Calculations on hexagonal Ga2MnSiO6 (space group No. 187) with DFT (PBEsol) yield a lattice constant a of 3.153 Å, a lattice parameter c of 12.14 Å, a density of 5.061 g/cc, an average nearest-neighbour interatomic distance of 1.845 Å, a shortest Si–neighbor distance in the first coordination shell of 1.707 Å and a maximum distance from Si to its first-shell neighbors of 1.820 Å.
With r²SCAN+rVV10, we obtain for trigonal Al2Cr3TiC2 (space group No. 156) (remark: doubtful: it includes the strain energy of another functional's geometry) a ΔH_f of -0.26 eV/atom.
Calculations on monoclinic Gd2O3 ((001) in-plane biaxial strain of -1.2%) with CHGNet 0.3.0 (machine-learned potential) yield an elastic strain energy of 3.003 meV/atom and a mean in-plane stress σ_∥ (positive = tensile) of -2.718 GPa.
With PET-MAD-S 1.6 (machine-learned potential), we obtain for hexagonal HfGaP2F (space group No. 187) an average volume per atom of 18.8 Å^3/atom.